DFT results

- ordered Ga0.5In0.5N [R-3m, no. 166]: PBEsol ΔHf 0.03 eV/atom
- GaSb3Se2Te4 [Cm, no. 8]: PET-OMat-S (machine-learned potential) (remark: doubtful: it includes the strain energy of another functional's geometry) ΔHf -0.17 eV/atom
- ordered W0.8Mo0.2N [Amm2, no. 38]: LDA (remark: doubtful: it includes the strain energy of another functional's geometry) ΔHf -0.54 eV/atom
- NbMoSe4 [Cm]: vdW-DF-cx ΔHf -0.78 eV/atom
- intermetallic Pd3Ni5 [Pm, no. 6]: optB88-vdW (remark: doubtful: it includes the strain energy of another functional's geometry) ΔHf 0.11 eV/atom
- I2MgO6 [P3, no. 143]: revTPSS (remark: doubtful: it includes the strain energy of another functional's geometry) ΔHf -0.91 eV/atom
- ordered Zr0.5Ti0.5O2 [Pmma, no. 51]: PBEsol ΔHf -3.32 eV/atom; vs lab value: ZrTiO4 (Pbcn): formation enthalpy -2024.1 kJ/mol, or -3.4964 eV/atom (298 K)
- Ni4HfZrSi4 (nickel hafnium zirconium silicide) [Cmmm, no. 65]: PBE (remark: doubtful: it includes the strain energy of another functional's geometry) ΔHf -0.78 eV/atom